1. Cu2NiTaO6 in P1: r2SCAN+U E_f -1.60 eV atom⁻¹
2. Cs2Pa2USe6 in C2/m: r2SCAN+rVV10 DOS at EF with SOC 0.36 per eV per atom
3. SrPd2InGa in P4/nmm: r2SCAN cell volume per atom 21.4 A^3/atom
4. C4H9NO3 in P212121: r2SCAN+rVV10 electron effective mass me* along the b direction 12 mₑ, electron effective mass along the c axis 20 mₑ, electron effective mass along [100] 20 mₑ
5. LaCu2Ga2 in P4/nmm: r2SCAN real part of the relative permittivity at 633 nm -5.9, ε″(633 nm) 13
6. La6NiAu2N in P21/c: r2SCAN magnitude of the N quadrupole coupling constant 0.220 MHz, highest-frequency N NQR line 0.202 MHz
7. KCeP4O12 in P21/c: r2SCAN+U E_f -2.76 eV atom⁻¹
8. CsNaHg2F8 in P-1: r2SCAN shifted to the HSE06 gap index of refraction at 589 nm along a principal axis tilted 46° from b 1.49, index of refraction at 589 nm along a principal axis tilted 45° from b 1.95, n(589 nm) at 44° from c 2.10
9. Yb2NiRuO6 in C2/m: r2SCAN+U magnetic moment 0.20 μB per atom
10. La8Ga2Sn in C2/m: r2SCAN DOS at EF with SOC 0.84 per eV per atom
11. YThPd2 in Amm2: r2SCAN width of the energy range where the principal components of Re ε differ in sign 0.00 eV, mean imaginary part of the interband dielectric function from 800 to 2500 nm 34
12. Sr8N4S in F-43m: HSE06 computed E_gap 1.06 eV
13. Rb3InSi5O12(OH)2 in Cc: r2SCAN formation energy relative to the convex hull 0.0 meV atom⁻¹, cohesive energy (E_coh) 5.46 eV atom⁻¹, theoretical density 3.43 g/cm^3
14. Cs2LiBiCl6 in Fm-3m: r2SCAN+rVV10 Bader partial charge averaged over Cs sites 0.88 e, Bader partial charge averaged over Li sites 0.92 e, Bader partial charge averaged over Bi sites 1.76 e, Bader partial charge averaged over Cl sites -0.74 e
15. LaPtCuGa2 in P4/nmm: r2SCAN L* value 78, a* value 2, b* 3, chroma C* 4
16. scheelite-type DyVO4: r2SCAN electron DOS mass mde 3.8 mₑ, effective density of states at the conduction band edge at room temperature 1.9e+20 per cm³, spacing of the two lowest CBs 0.00 eV, mh* 3.0 mₑ, effective hole mass for density of states calculations 5.8 mₑ, valence-band effective DOS at room temperature 3.5e+20 per cm³